Computed values

Task: estimate the PBEsol on r²SCAN+rVV10 geometries result for a freestanding rutile-type TiO$_{2}$ (P42/mnm) nanosheet with (110) faces and a thickness of 4 cation layers (zero adsorbate coverage) (remark: not checked against measurements; these methods wrongly put other TiO2 phases below rutile).
Answer: energy relative to the bulk rutile (P42/mnm) phase 156.2 meV per cation